Simulation summary

When the etch step CH3Cl(g) → CH3 (on 1 N) + Cl (on 1 Ga) (CH3Cl breaking its C-Cl bond) on bare GaN(10-10) (0.99 nm² cell) is calculated with r2SCAN+rVV10, the slab valence band maximum (VBM) including surface states, relative to vacuum, before reaction is -5.88 eV, the LUMO level of the slab before the etch step (E_vac = 0) is -3.96 eV and the outward dipole moment of the cell at the TS relative to the unreacted surface is 0.13 e Å.
We ran optB88-vdW//r2SCAN+rVV10 on the reaction C4H12NOSi* + H2O → C4H13NOSi + OH* at a full inhibitor layer of bis(dimethylamino)dimethylsilane (bound by SiMe2(NMe2)2 + H* → SiC4H12N* + C2H7N; 1.4 per nm²) on OH-covered Cu₂O(100) (5.6 bridging OH per nm²), a model for native Cu oxide (cell footprint 1.43 nm²) (remark: r2SCAN+rVV10 missed its lab check on layers' densities and losses; the saddle may be that of another motion) and found that its transition-state energy relative to the adsorbed state is 1.44 eV and its apparent activation energy relative to the separated reactants is 0.85 eV.
We ran scalar-relativistic ωB97M-V on an isolated neutral Li–Au atom pair (lowest electronic state found, relative to the separated-atom limit) (remark: not checked against measurements) and found that its interatomic potential energy U(r) at r = 0.125 Å is 9759.6 eV, its interatomic potential energy U(r) at r = 0.15 Å is 6927.5 eV, its interatomic potential energy U(r) at r = 0.2 Å is 3831.1 eV, its interatomic potential energy U(r) at r = 0.25 Å is 2350.0 eV, its interatomic potential energy U(r) at r = 0.3 Å is 1548.5 eV and its interatomic potential energy U(r) at r = 0.35 Å is 1061.9 eV.
We ran r2SCAN meta-GGA on F(C)–B(Si) in 4H-SiC (4H polytype, charge +2, Cs symmetry, local vibrational mode: the 2nd highest of 2, mostly of atoms other than the defect's B and F, in a phonon gap) and found that its higher of the kinetic energy distribution (KED) fractions for the 2 carbon atoms 1.63 Å from the defect's boron is 0.14, its lower of the kinetic energy distribution (KED) fractions for the 2 carbon atoms 1.63 Å from the defect's boron is 0.12, its fraction of the mode's kinetic energy on a nearby C atom (largest contribution among 4 such atoms) is 0.11, its squared amplitude of the normalised mass-weighted eigenvector on a nearby C atom (2nd largest value among 4 such atoms) is 0.10, its squared amplitude of the normalized mass-weighted eigenvector on a nearby C atom (3rd largest value among 4 such atoms) is 0.10 and its fraction of the mode's kinetic energy on a nearby C atom (4th largest contribution among 4 such atoms) is 0.08.
We ran RPBE//rev-vdW-DF2 on *MoO(NH₃)(OH) → *MoO(H₂O)(NH₂) on β-Mo₂N(001) (Mo/N termination) (remark: this method puts whole depositions too far uphill) and found that its ΔE_r (each adsorbed species calculated separately) is 0.47 eV.
We ran DFT-LDA on HfO₂ + 6.25 at.% Gd + 6.25 at.% Ta (cation basis), orthorhombic Pbca, antipolar (zero stress, one Hf₂₈Gd₂Ta₂O₆₄ special quasirandom structure (SQS)) (remark: not checked against measurements) and found that its pseudocubic short-axis length is 4.967 Å, its b_pc (a_pc ≤ b_pc ≤ c_pc) is 5.017 Å and its longest edge of the pseudocubic cell is 5.186 Å.
When the reaction Ru(CH3C(CH)CHC(CH2)CH3)* → Ru* + CH3C(CH)CHC(CH2)CH3* on Ru(10-15) is calculated with r2SCAN+rVV10//rev-vdW-DF2 (remark: this method puts whole depositions too far uphill), the ΔE_r (each adsorbed species calculated separately) is 0.61 eV.
When Ge(In) in indium aluminum nitride InAl₇N₈ [Cm] (ordered structure, atoms exchanged with the bulk elements) is calculated with rev-vdW-DF2 with HSE06 band edges (remark: not checked against measurements), the midgap formation energy is -1.42 eV and the defect charge state q (E_F at midgap) is 1 e.
We ran r2SCAN meta-GGA on an H atom (neighbours Ga at 1.60 Å (which has 3 O), In at 1.97 Å (5 O); nearest O at 2.50 and 2.67 Å) at an O vacancy holding two H (charge 0; as two H on metals; the missing O was bonded to 1 In and 2 Ga; nearest metals Ga at 1.8 Å, In at 2.1 Å, Ga at 2.9 Å, Ga at 3.0 Å and Ga at 3.3 Å) in amorphous indium-gallium oxide (1:1 In:Ga) (remark: such values missed their lab check, which had only other elements; a learned potential made the glass; includes a lasting rearrangement of the glass) and found that its ²H quadrupolar coupling constant (C_Q) is 0.079 MHz and its quadrupole asymmetry parameter η is 0.26.
When the reaction F* + aniline → NHPh* + HF on (111)-oriented TiN terminated by a full monolayer of fluorine instead of the next plane of nitrogen (lateral cell area 0.93 nm², under 10 Pa of gas) is calculated with transition-state theory on optB88-vdW//r2SCAN+rVV10 (remark: not checked against measurements), the activation energy from the local Arrhenius slope for gaseous product desorption at 250 °C is 0.17 eV and the lg(k_des/s⁻¹) for gaseous product desorption, T = 250 °C is 12.6.
When Ti at the coincidence interface of Cu(111) with C-terminated 3C-SiC(-1-1-1) (one solute atom per 0.72 nm², matched at 13:9 surface cells, rotated by 13.9°, SiC strained by -1.4% and -1.4%) is calculated with RPBE (remark: the same calculation in r2SCAN missed its lab check; an idealized interface, with no sites tried inside the SiC; includes a transfer of charge that parted faces wouldn't have), the Rice-Wang change in cleavage work per impurity atom (negative when embrittling), impurity left on the SiC side of the cleaved interface is -1.11 eV.
We ran rev-vdW-DF2//r2SCAN+rVV10 on dichlorodimethylsilane adsorbed on clean W(110) surface (cell footprint 1.13 nm²) (remark: this method missed its lab check on desorption) and found that its adsorption energy of the intact molecule, negative when bound is -0.68 eV.
When one CO2 molecule in bond-switching model of amorphous SiO₂ at normal density is calculated with transition-state theory on PBE0-D3(BJ) on r2SCAN+rVV10 geometries (remark: not checked against measurements; the glass is a bond-switching model; uncertain by an order of magnitude or more; a real film may be far more permeable), the log₁₀[P/(mol m⁻¹ s⁻¹ Pa⁻¹)] for the dilute gas at 200 °C, 5-cell median is -24.7, the log₁₀[P/(mol m⁻¹ s⁻¹ Pa⁻¹)] for the dilute gas at 400 °C, 5-cell median is -22.1 and the log₁₀[P/(mol m⁻¹ s⁻¹ Pa⁻¹)] for the dilute gas at 900 °C, 5-cell median is -19.3.
We ran HSE06 hybrid DFT on an N vacancy near the interface of Si₃N₄ on polar Al₀.₂₅Ga₀.₇₅N surfaces (2.3 Å deep in a-Si₃N₄ on N-face Al₀.₂₅Ga₀.₇₅N (000-1), interface 2, 3 Si neighbours) (remark: one site in one model; the defect moves or rebonds away from this site; not converged with the cell's size; this method missed its lab check) and found that its disproportionation energy U_eff for 2 D^q → D^(q+1) + D^(q−1), q = -2 is -1.45 eV.
When an In atom (bonded to 6 O; to 5 O without the defect; 3.80 Å from the defect) at interstitial H (charge -1; as H on metal; nearest metals Ga at 1.6 Å, Zn at 1.7 Å, Ga at 3.1 Å, Ga at 3.1 Å and Ga at 3.1 Å) in low-density amorphous InGaZnO₄ (5.53 g/cm³) is calculated with r2SCAN meta-GGA (remark: such values missed their lab check, which had only other elements; a learned potential made the glass; usually not the lowest form at this charge), the ¹¹⁵In NQCC (C_Q) is 277 MHz and the quadrupole asymmetry parameter η is 0.67.
When the reaction O-H* + WF6 → O-WF5* + HF at a full inhibitor layer of acetic acid (bound by AcOH + OH* → C2H3O2* + H2O; 5.4 per nm²) on amorphous Al₂O₃ with 7.2 OH/nm² (lateral cell area 1.11 nm², under 10 Pa of gas) is calculated with transition-state theory on ωB97M-V//r2SCAN+rVV10 (remark: not checked against measurements; an unconfirmed saddle; one patch of a glass that a learned potential made; the reference layer relaxed to a lower form; the slab has a lower form; with estimated vibrations), the log10 of the site-normalized net reaction rate in s⁻¹ at 250 °C, with competing channels neglected is -21.5, the log10 of the site-normalized net reaction rate in s⁻¹ at 400 °C, with competing channels neglected is -16.8 and the log10 of the site-normalized net reaction rate in s⁻¹ at 550 °C, with competing channels neglected is -13.9.